Calculated properties

r2SCAN+rVV10 run on Br-terminated Ge(100)-(2×1) (one Br per dimer atom), etch step (*Ge)2(*GeBr)GeBr + HF(g) → (*Ge)2GeBrF + *GeHBr (HF breaking the Ge-Ge dimer bond), 1.28 nm² cell finished: length of the new Ge-F bond in the product = 1.75 Å, length of the new Ge-H bond in the product = 1.55 Å